Calculated properties

## BiNaTe2 in R-3m, rhombohedral
r2SCANh results
theoretical VBM–CBM gap: 1.79 eV

## HgF2·H2O in P2_1/c, monoclinic
an optimally tuned hybrid with spin-orbit coupling results
theoretical VBM–CBM gap: 4.53 eV

## LaP5 in P21/m
HSE06 hybrid DFT results
theoretical VBM–CBM gap: 0.61 eV

## CuCs2AsSe4 in I-4, tetragonal
an optimally tuned hybrid with spin-orbit coupling results
theoretical VBM–CBM gap: 1.98 eV

## HfBeTe in P4/nmm, tetragonal
r2SCAN+rVV10 results
theoretical VBM–CBM gap: 0.00 eV

## TlPbCl3 (thallium lead trichloride) in Pnma, orthorhombic
HSE06 hybrid DFT results
theoretical VBM–CBM gap: 3.49 eV

## CdYTlS3 in Cmcm, orthorhombic
r2SCAN meta-GGA results
theoretical VBM–CBM gap: 2.43 eV

## Cd2Zn3O5 in Pna21
HSE06 hybrid DFT results
theoretical VBM–CBM gap: 1.76 eV
experiment: Cd0.4Zn0.6O (alloy, wurtzite, P63mc): optical gap 2.95 eV (direct, electrodeposited polycrystalline film, optical transmission)

## C40 Sn2Hf
HSE06 hybrid DFT results
theoretical VBM–CBM gap: 0.00 eV

## WSn4Ti15O40 in P1, triclinic, start: r²SCAN
GW (G₀W₀@r2SCAN) results
theoretical VBM–CBM gap: 1.16 eV

## Cu2Se3O10 in P1, triclinic
r2SCAN+U+rVV10 results
theoretical VBM–CBM gap: 2.33 eV

## NbO(PO4) (niobium oxyphosphate) in P2_12_12_1, orthorhombic
r2SCAN meta-GGA results
theoretical VBM–CBM gap: 3.06 eV

## TeSe4 in Cc, monoclinic
HSE06 hybrid DFT results
theoretical VBM–CBM gap: 1.26 eV
experiment: TeSe4 (amorphous): optical gap 1.48 eV (film, 298 K, Tauc plot)

## Al2HgLi2S5 in Cm, monoclinic
HSE06 hybrid DFT results
theoretical VBM–CBM gap: 3.38 eV

## Mg4MnTe5 in I-4
r2SCAN+rVV10 results
theoretical VBM–CBM gap: 2.27 eV

## La3IrIn5 in P-62m
r2SCAN meta-GGA results
theoretical VBM–CBM gap: 0.00 eV

## Sc8La8SbAsSe20Br2 in P1, triclinic
G0W0 with spin-orbit coupling results
theoretical VBM–CBM gap: 2.17 eV

## ZnCd2MgS4 in Pc, monoclinic
HSE06 hybrid DFT results
theoretical VBM–CBM gap: 3.00 eV

## Zn2PbSi6As8 in P4332
HSE06 hybrid DFT results
theoretical VBM–CBM gap: 1.07 eV

## IrIn11Si12Se36 in P321, trigonal
HSE06+D3 results
theoretical VBM–CBM gap: 1.60 eV

## CuSO3F in C2/m, monoclinic
HSE06 hybrid DFT results
theoretical VBM–CBM gap: 3.22 eV

## NbCd2SbO7 in P4_122, tetragonal
HSE06 hybrid DFT results
theoretical VBM–CBM gap: 3.63 eV

## AlSc2Te in Cmcm, orthorhombic
r2SCAN meta-GGA results
theoretical VBM–CBM gap: 0.00 eV

## Sn2MgLi2Se4 in R3m, rhombohedral
r2SCAN+rVV10 results
theoretical VBM–CBM gap: 0.63 eV

## Ag4Nb5MoO15F5 in P1
HSE06 hybrid DFT results
theoretical VBM–CBM gap: 2.70 eV

## Sn8Ti3GeO16 in C222, orthorhombic
HSE06 hybrid DFT results
theoretical VBM–CBM gap: 1.95 eV

## Ga2IrCo in Fm-3m, cubic, spin-unpolarized
r2SCAN meta-GGA results
theoretical VBM–CBM gap: 0.00 eV

## Cd3In3As2PSe3 in Pmm2
r2SCAN meta-GGA results
theoretical VBM–CBM gap: 0.56 eV

## GaTaW8Se3S15 in P-3m1
HSE06 hybrid DFT results
theoretical VBM–CBM gap: 1.84 eV

## MoTe5O18 in P2_1, monoclinic
HSE06 hybrid DFT results
theoretical VBM–CBM gap: 3.02 eV

## Al3CoO6 in P2, monoclinic
HSE06 hybrid DFT results
theoretical VBM–CBM gap: 4.43 eV

## Lu2Cs3Cl9 in R-3c, rhombohedral
HSE06 hybrid DFT results
theoretical VBM–CBM gap: 6.61 eV